Simulation summary

amorphous SiO$_2$ with 4.1 OH per 100 Å² of surface, full inhibitor layer of (3-aminopropyl)triethoxysilane (bound by APTES + H* → SiC7H18NO2* + C2H6O), 1.45 nm² supercell, coverage of 1.4 molecules/nm²
functional: optB88-vdW//r2SCAN+rVV10
remark: r2SCAN+rVV10 missed its lab check on layers' densities and losses; one patch of a glass that a learned potential made; the slab has a lower form
reaction energy per molecule, averaged over the layer: -1.58 eV
reaction energy for returning the most weakly bound molecule to the layer: -1.60 eV

polar orthorhombic (Pca21) ZrO2 with Lu on 6.25% of the cation sites and Nb on 6.25% of the cation sites, stress-free, one quasi-random Zr28Lu2Nb2O64 cell, uniform polarization reversal with the polar and spacer layers swapping roles
functional: DFT (r2SCAN)
remark: the same calculation in r2SCAN+rVV10 missed its lab check; another path to the same state is lower; real films switch at far lower fields
intrinsic E$_c$ from the steepest slope of the path (forward): 11.4 MV/cm
E$_c$,int from the path's maximum slope, backward direction: 11.7 MV/cm

bare W(110), reaction SiH(NMe2)3 → SiH(NMe2)2* + NMe2* (SiH(NMe2)3 = tris(dimethylamino)silane) at a full inhibitor layer of (dimethylamino)trimethylsilane (bound by SiMe3(NMe2) → SiC5H14N* + ½ H2; 2.0 per nm²), 1.48 nm² cell, gas at 10 Pa
functional: transition-state theory on optB88-vdW//r2SCAN+rVV10
remark: not checked against measurements; an unconfirmed saddle; other bonds change too; the inhibitors move aside, over an unknown barrier; with estimated vibrations
log10(k/s⁻¹) from the adsorbed state at 250 °C: -7.3

Si in Fd$\bar{3}$m, ordered B-for-Si substitution (1 per 32 Si sites), neutral Si$_{31}$B supercell, space group I$\bar{4}$3m
functional: RPBE
mean a-axis lattice parameter in terms of the host cell: 5.444 angstrom

a-MgSiO$_3$, reaction Si-O + HF → Si-F + H-O of one molecule with one Si-O bond, attack on Si with 4 O ligands, at one bond of length 1.59 Å selected for a low TS, leaving O attached to 1 Si and 2 Mg at 90° and 135° relative to the bond
functional: rev-vdW-DF2 on r2SCAN+rVV10 geometries
remark: barely checked against measurements; a learned potential made the glass; other bonds change too; probably about 0.2 eV too low, to judge by coupled cluster on molecules; the search is unsure in glasses with a metal; the highest of 2 saddles; the attacked bond doesn't fully break; counted from a lower form of the glass
relative TS energy ΔE$_{TS}$ (w.r.t. the gas-phase reactant and guest-free glass): -0.17 eV

amorphous In-Ga-Zn-O (In:Ga:Zn = 2:1:1), O atom (bonded to 2 In, 1 Ga and 1 Zn; 3.36 Å from the defect) at an O vacancy (charge 0; the missing O was bonded to 1 In, 1 Ga and 1 Zn; nearest metals Ga at 1.4 Å, In at 1.8 Å, Zn at 2.0 Å, In at 3.6 Å and In at 3.8 Å)
functional: LAK on r2SCAN geometries
remark: such values missed their lab check; a learned potential made the glass
¹⁷O NMR quadrupolar coupling parameter C_Q: 0.89 MHz

Ge substituting for Cu at the Σ5 (210)[001] symmetric tilt grain boundary in fcc Cu, one Ge atom per 0.14 nm² of boundary, pulled along its normal at 0 K with the lateral lattice held, 30-site bicrystal 3.6 Å across at its narrowest with boundaries 12 Å apart, strain counted from the clean bicrystal's length
functional: DFT (r2SCAN)
distance between the Cu-Cu neighbours that the load stretches most (at 0% strain): 2.90 Å
maximum void radius under 0% tensile strain, atomic radii not subtracted: 2.1 angstrom

gas-phase dissociative electron attachment e⁻ + SnH3(NMe2) → SnH2(NMe2)⁻ + H
functional: CCSD(T)//ωB97X-D3(BJ)
remark: not checked against measurements
thermochemical threshold at 0 K: 1.10 eV